| compound | case | functional | remark | isotropic hyperfine parameter a for ²⁷Al [MHz] | ²⁷Al anisotropic hyperfine constant b (A∥ = a + 2b) [MHz] |
|---|---|---|---|---|---|
| AlN | Re_Al, charge -1, spin 5/2, about C3v symmetry, nucleus: Al with 4 N at 1.85 to 1.90 Å, 3.02 Å from the atom with the most spin, mean of 9 alike | HSE06 | the isotropic part lacks core polarization | 3.13 | -0.42 |